Calculated properties

Q: What does r2SCAN+rVV10 give for ZrTe<sub>3</sub> (zirconium tritelluride) in P2<sub>1</sub>/m?
A: The 1D u<sub>rms</sub>(Zr) at 298 K is 0.087 Å and the 1D u<sub>rms</sub>(Te) at 298 K is 0.100 Å.

Task: estimate the r2SCAN meta-GGA result for Bi2GeO5 in Cmc21.
Answer: 1D u<sub>rms</sub>(Bi) at 298 K 0.088 Å, 1D u<sub>rms</sub>(Ge) at 298 K 0.074 Å and 1D u<sub>rms</sub>(O) at 298 K 0.108 Å

Q: What does r2SCAN meta-GGA give for KNaSi2O5 in P21/c?
A: The 1D u<sub>rms</sub>(K) at 298 K is 0.135 Å, the 1D u<sub>rms</sub>(Na) at 298 K is 0.112 Å, the 1D u<sub>rms</sub>(Si) at 298 K is 0.082 Å and the 1D u<sub>rms</sub>(O) at 298 K is 0.107 Å.

Q: What does r2SCAN meta-GGA give for hexagonal Fe3UB2 in P6/mmm?
A: The 1D u<sub>rms</sub>(U) at 298 K is 0.067 Å, the 1D u<sub>rms</sub>(Fe) at 298 K is 0.071 Å and the 1D u<sub>rms</sub>(B) at 298 K is 0.075 Å.

Q: What does r2SCAN meta-GGA give for beta-RbCuC<sub>2</sub>?
A: The 1D u<sub>rms</sub>(Rb) at 298 K is 0.203 Å, the 1D u<sub>rms</sub>(Cu) at 298 K is 0.156 Å and the 1D u<sub>rms</sub>(C) at 298 K is 0.149 Å.

Task: estimate the r2SCAN+U result for NaFeF3 in Cmcm.
Answer: 1D u<sub>rms</sub>(Na) at 298 K 0.129 Å, 1D u<sub>rms</sub>(Fe) at 298 K 0.091 Å and 1D u<sub>rms</sub>(F) at 298 K 0.112 Å

Task: estimate the r2SCAN+rVV10 result for Sr<sub>4</sub>OI<sub>6</sub> in P6<sub>3</sub>mc.
Answer: 1D u<sub>rms</sub>(Sr) at 298 K 0.128 Å, 1D u<sub>rms</sub>(O) at 298 K 0.111 Å and 1D u<sub>rms</sub>(I) at 298 K 0.133 Å

Q: What does r2SCAN meta-GGA give for Mg3V2O8 in Cmce?
A: The 1D u<sub>rms</sub>(Mg) at 298 K is 0.076 Å, the 1D u<sub>rms</sub>(V) at 298 K is 0.061 Å and the 1D u<sub>rms</sub>(O) at 298 K is 0.078 Å.

Q: What does r2SCAN meta-GGA give for SbO2F in C2/c?
A: The 1D u<sub>rms</sub>(Sb) at 298 K is 0.059 Å, the 1D u<sub>rms</sub>(O) at 298 K is 0.085 Å and the 1D u<sub>rms</sub>(F) at 298 K is 0.091 Å.

Task: estimate the r2SCAN meta-GGA result for TiCuSi in Pnma.
Answer: 1D u<sub>rms</sub>(Ti) at 298 K 0.067 Å, 1D u<sub>rms</sub>(Cu) at 298 K 0.075 Å and 1D u<sub>rms</sub>(Si) at 298 K 0.069 Å

Task: estimate the r2SCAN+U result for quadruple perovskite Fe4Cu3ErO12.
Answer: 1D u<sub>rms</sub>(Er) at 298 K 0.107 Å, 1D u<sub>rms</sub>(Cu) at 298 K 0.061 Å, 1D u<sub>rms</sub>(Fe) at 298 K 0.063 Å and 1D u<sub>rms</sub>(O) at 298 K 0.076 Å

Q: What does r2SCAN meta-GGA give for Sc3Co2Si3 in Cmcm?
A: The 1D u<sub>rms</sub>(Sc) at 298 K is 0.074 Å, the 1D u<sub>rms</sub>(Co) at 298 K is 0.070 Å and the 1D u<sub>rms</sub>(Si) at 298 K is 0.070 Å.

Q: What does r2SCAN meta-GGA give for Hf4TiC5 in I4/m?
A: The 1D u<sub>rms</sub>(Hf) at 298 K is 0.046 Å, the 1D u<sub>rms</sub>(Ti) at 298 K is 0.057 Å and the 1D u<sub>rms</sub>(C) at 298 K is 0.059 Å.

Q: What does r2SCAN meta-GGA give for Hf<sub>5</sub>Ga<sub>2</sub>C<sub>3</sub> in R-3m?
A: The 1D u<sub>rms</sub>(Hf) at 298 K is 0.052 Å, the 1D u<sub>rms</sub>(Ga) at 298 K is 0.106 Å and the 1D u<sub>rms</sub>(C) at 298 K is 0.061 Å.

Q: What does r2SCAN meta-GGA give for Y<sub>2</sub>Be<sub>2</sub>GeO<sub>7</sub> in P-42<sub>1</sub>m?
A: The 1D u<sub>rms</sub>(Y) at 298 K is 0.065 Å, the 1D u<sub>rms</sub>(Be) at 298 K is 0.070 Å, the 1D u<sub>rms</sub>(Ge) at 298 K is 0.057 Å and the 1D u<sub>rms</sub>(O) at 298 K is 0.075 Å.

Task: estimate the r2SCAN meta-GGA result for In2O3 in Pbcn.
Answer: 1D u<sub>rms</sub>(In) at 298 K 0.064 Å and 1D u<sub>rms</sub>(O) at 298 K 0.074 Å

Task: estimate the r2SCAN+rVV10 result for Fr2AgCmCl6 in Fm-3m.
Answer: 1D u<sub>rms</sub>(Fr) at 298 K 0.170 Å, 1D u<sub>rms</sub>(Ag) at 298 K 0.140 Å, Cm RMS displacement per Cartesian direction at 298 K 0.116 Å and 1D u<sub>rms</sub>(Cl) at 298 K 0.184 Å

Q: What does r2SCAN meta-GGA give for Sm<sub>3</sub>MnGaS<sub>7</sub> in P6<sub>3</sub>?
A: The 1D u<sub>rms</sub>(Sm) at 298 K is 0.091 Å, the 1D u<sub>rms</sub>(Mn) at 298 K is 0.100 Å, the 1D u<sub>rms</sub>(Ga) at 298 K is 0.089 Å and the 1D u<sub>rms</sub>(S) at 298 K is 0.090 Å.

Task: estimate the r2SCAN+rVV10 result for Zn2Sn2SbP3 in C2.
Answer: 1D u<sub>rms</sub>(Zn) at 298 K 0.108 Å, 1D u<sub>rms</sub>(Sn) at 298 K 0.095 Å, 1D u<sub>rms</sub>(Sb) at 298 K 0.096 Å and 1D u<sub>rms</sub>(P) at 298 K 0.094 Å

Q: What does r2SCAN meta-GGA give for BaBiBO4 in P21/m?
A: The 1D u<sub>rms</sub>(Ba) at 298 K is 0.097 Å, the 1D u<sub>rms</sub>(Bi) at 298 K is 0.100 Å, the 1D u<sub>rms</sub>(B) at 298 K is 0.096 Å and the 1D u<sub>rms</sub>(O) at 298 K is 0.106 Å.

Q: What does r2SCAN meta-GGA give for cubic yttrium oxide in Ia-3?
A: The 1D u<sub>rms</sub>(Y) at 298 K is 0.063 Å and the 1D u<sub>rms</sub>(O) at 298 K is 0.075 Å.

Task: estimate the r2SCAN meta-GGA result for Zr<sub>3</sub>AlC in Cmcm.
Answer: 1D u<sub>rms</sub>(Zr) at 298 K 0.064 Å, 1D u<sub>rms</sub>(Al) at 298 K 0.081 Å and 1D u<sub>rms</sub>(C) at 298 K 0.069 Å

Task: estimate the r2SCAN+rVV10 result for mixed-valence perovskite CsAuI<sub>3</sub>.
Answer: 1D u<sub>rms</sub>(Cs) at 298 K 0.213 Å, 1D u<sub>rms</sub>(Au) at 298 K 0.138 Å and 1D u<sub>rms</sub>(I) at 298 K 0.181 Å

Task: estimate the r2SCAN+U result for MnAsO<sub>4</sub> (manganese(III) arsenate) in P2<sub>1</sub>/c.
Answer: 1D u<sub>rms</sub>(Mn) at 298 K 0.083 Å, 1D u<sub>rms</sub>(As) at 298 K 0.068 Å and 1D u<sub>rms</sub>(O) at 298 K 0.091 Å

Task: estimate the r2SCAN meta-GGA result for ScVO4 in Cmcm.
Answer: 1D u<sub>rms</sub>(Sc) at 298 K 0.079 Å, 1D u<sub>rms</sub>(V) at 298 K 0.071 Å and 1D u<sub>rms</sub>(O) at 298 K 0.092 Å

Q: What does r2SCAN meta-GGA give for CaMn<sub>4</sub>Al<sub>8</sub> in I4/mmm?
A: The 1D u<sub>rms</sub>(Ca) at 298 K is 0.083 Å, the 1D u<sub>rms</sub>(Mn) at 298 K is 0.070 Å and the 1D u<sub>rms</sub>(Al) at 298 K is 0.083 Å.

Task: estimate the r2SCAN meta-GGA result for Pb2UTeO8 in P21/c.
Answer: 1D u<sub>rms</sub>(Pb) at 298 K 0.099 Å, 1D u<sub>rms</sub>(U) at 298 K 0.065 Å, 1D u<sub>rms</sub>(Te) at 298 K 0.066 Å and 1D u<sub>rms</sub>(O) at 298 K 0.098 Å

Task: estimate the r2SCAN meta-GGA result for Na<sub>2</sub>MgGeO<sub>4</sub> in Pc.
Answer: 1D u<sub>rms</sub>(Na) at 298 K 0.115 Å, 1D u<sub>rms</sub>(Mg) at 298 K 0.086 Å, 1D u<sub>rms</sub>(Ge) at 298 K 0.077 Å and 1D u<sub>rms</sub>(O) at 298 K 0.100 Å

Q: What does r2SCAN+rVV10 give for Sr2Bi2Te5 in P-3m1?
A: The 1D u<sub>rms</sub>(Sr) at 298 K is 0.107 Å, the 1D u<sub>rms</sub>(Bi) at 298 K is 0.121 Å and the 1D u<sub>rms</sub>(Te) at 298 K is 0.107 Å.

Q: What does r2SCAN+rVV10 give for antiperovskite Sr<sub>3</sub>SbN in Pm-3m?
A: The 1D u<sub>rms</sub>(Sr) at 298 K is 0.113 Å, the 1D u<sub>rms</sub>(Sb) at 298 K is 0.098 Å and the 1D u<sub>rms</sub>(N) at 298 K is 0.086 Å.

Task: estimate the r2SCAN meta-GGA result for perovskite samarium scandate.
Answer: 1D u<sub>rms</sub>(Sm) at 298 K 0.069 Å, 1D u<sub>rms</sub>(Sc) at 298 K 0.062 Å and 1D u<sub>rms</sub>(O) at 298 K 0.080 Å

Q: What does r2SCAN meta-GGA give for AgPdRhO<sub>4</sub> in Imma?
A: The 1D u<sub>rms</sub>(Ag) at 298 K is 0.105 Å, the 1D u<sub>rms</sub>(Pd) at 298 K is 0.069 Å, the 1D u<sub>rms</sub>(Rh) at 298 K is 0.069 Å and the 1D u<sub>rms</sub>(O) at 298 K is 0.083 Å.